## Σ49 (9-14)[11-2] symmetric tilt grain boundary in bcc Ta
DFT (PBEsol) results
remark: the same calculation in r2SCAN missed its lab check; may depend on the cell's size
interfacial energy of the grain boundary: 1.457 J m⁻²

## dissociation of adsorbed MoOCl3 into adsorbed MoOCl2 and Cl on Mo(321)
harmonic transition-state theory on optB88-vdW//rev-vdW-DF2 results
remark: the same calculation in rev-vdW-DF2 missed its lab check on barriers; it probably has a faster way to split; no saddle, as the path falls straight to the products
log10 k_fwd (s⁻¹) at 200 °C: 12.5
log10 k_fwd (s⁻¹) at 300 °C: 12.5
log10 k_fwd (s⁻¹) at 400 °C: 12.5
lg(k_rev/s⁻¹) at 300 °C, site-normalised, unit coverages: 5.8
reactive sticking coefficient at 300 °C (log10): 0.0

## Al (Fm-3m), cleavage through a sheet of La on Al sites in the (111) plane, 3.63 La per nm² or 1 per 4 primitive cells of the plane, neutral cell, cut between atomic planes 2.30 Å apart
DFT (r2SCAN) results
remark: not checked against measurements; the guests by themselves already part the crystal
change in rigid work of separation per La atom relative to the pure crystal: -0.42 eV
peak tensile stress in unrelaxed cleavage: 7.69 GPa
relative shift of the maximum traction from the pure-crystal value: -43.5 %

## sphalerite-type GaN with Mg and Si occupying 4.17% and 4.17% of the cation sublattice, respectively, stress-free, one quasi-random Ga44Mg2Si2N48 cell
r2SCAN+rVV10 results
remark: not checked against measurements
a: 4.483 Å

## OH-terminated amorphous SiO2 (4.1 OH nm⁻²), reaction O-H* + Ru(EtCp)2 → O-Ru(EtCp)* + EtCpH (Ru(EtCp)2 = bis(ethylcyclopentadienyl)ruthenium) at a full inhibitor layer of bis(dimethylamino)dimethylsilane (bound by SiMe2(NMe2)2 + H* → SiC4H12N* + C2H7N; 2.1 per nm²), 1.45 nm² cell
HSE06-D3(BJ)//r2SCAN+rVV10 results
remark: not checked against measurements; one patch of a glass that a learned potential made; the slab has a lower form
transition-state energy relative to the separated reactants: 2.59 eV
reaction barrier from the adsorbed state: 3.45 eV
ΔE, separated reactants → adsorbed products: 1.98 eV
overall reaction energy, separated reactants to separated products: 2.35 eV

## c-indium oxide, H_i, in its lowest form at each charge
DD-r2SCAN results
remark: not checked against measurements
lowest principal value of the elastic dipole tensor for q = +1, EF = E_VBM (positive = expansive): 3.0 eV
middle of the three eigenvalues of the elastic dipole P, charge state q = +1, Fermi level pinned at the VBM, P > 0 for expansion: 3.7 eV
largest eigenvalue of the defect force-dipole tensor at charge +1, with the Fermi level at the valence band edge (positive when the defect expands the lattice): 5.4 eV

## reaction Rh(cod)(Cp)* + H* → Rh(cod)* + CpH* on Rh(111) precovered with 5.1 H per nm², 1.57 nm² cell, cod: 1,5-cyclooctadiene
r2SCAN+rVV10//rev-vdW-DF2 results
remark: the same calculation in rev-vdW-DF2 missed its lab check on clean surfaces' barriers; the path may rise further; a lower path may have been missed; only an estimate, as no saddle converged; the slab's lower magnetic state isn't used
Ea relative to separately adsorbed reactants: 0.87 eV

## Ir(acac)3 on the Si-covered Ir(111) surface (Si coverage 15.5 nm⁻²), 1.61 nm² cell, acac: acetylacetonate
r2SCAN+rVV10//rev-vdW-DF2 results
remark: the same calculation in rev-vdW-DF2 missed its lab check on clean surfaces
E_ads (negative if bound): -0.79 eV

## dangling bond on a Si atom back-bonded to three Si, near the interface between SiO2 and Si-strained Si0.75Ge0.25(001), 0.8 Å into the Si0.75Ge0.25 from interface 2, total charge 0, reaction: Si-H → bare Si + H on a nearby anion
RPBE results
remark: one path at one site in one model; the end is hardly a minimum; the same calculation in HSE06 missed its lab check
reverse barrier: 0.04 eV
energy of the final state relative to the initial state: 2.60 eV

## OH-covered monoclinic HfO2(-111) (2.3 terminal OH nm⁻², 2.3 bridging OH nm⁻²), band of the O-H stretch of hydrogen-bonded OH bonded to two Hf (3 modes per cell) at the reacting site before the step O-H* + HfI4 → O-HfI3* + HI, 1.3 nm² cell
rev-vdW-DF2 results
remark: such values missed their lab check in r2SCAN+rVV10
intensity-weighted harmonic frequency ΣI_iω_i/ΣI_i: 2946 1/cm

## the gas-phase ligand exchange WF6 + BCl3 → WClF5 + BCl2F
transition-state theory with Eckart tunneling on ωB97M-V//ωB97X-D3(BJ) results
remark: not checked against measurements
log10 of the per-collision reaction probability at 100 °C in the high-pressure limit: -15.1
log10 of the per-collision reaction probability at 200 °C in the high-pressure limit: -12.8
log10 of the per-collision reaction probability at 300 °C in the high-pressure limit: -11.4
log10 of the per-collision reaction probability at 400 °C in the high-pressure limit: -10.3

## NiAl (Pm-3m), free-standing 1.82 nm thick (110) film, 9 atomic layers, with 8.6 F atoms/nm² adsorbed in an ordered layer on the top face
RPBE on rescaled r2SCAN geometries results
remark: not checked against measurements
fluorine adsorption energy ΔE_ads per adatom (referenced to ½ F2, negative if favorable, without zero-point correction): -3.45 eV